crystal, case, method, remark, Bader partial charge on the reacting Al atom in the transition-state structure [e], Bader partial charge on the reacting S atom in the transition-state structure [e], Bader partial charge on the reacting Mo atom in the transition-state structure [e], Bader partial charge on the reacting Cl atom in the transition-state structure [e]
amorphous Al2O3 surface with an OH density of 7.2 nm⁻², "reaction [C2H5S2]* + MoCl5 → Cl* + [C2H5S2]MoCl4 at a full inhibitor layer of 1,2-ethanedithiol (bound by ethanedithiol + OH* → C2H5S2* + H2O; 2.7 per nm²), 1.11 nm² supercell", r2SCAN+rVV10, an unconfirmed saddle; one patch of a glass that a learned potential made; the slab has a lower form, 2.54, -0.57, 2.04, -0.62